DFT results

HSE06 at r2SCAN's lattice run on HfO2 [Pca21], O-site C, defect charge -2, O site with CN = 4, C1 point symmetry finished: ⟨d(C–Hf)⟩ over 4 Hf neighbors of the defect C = 2.100 angstrom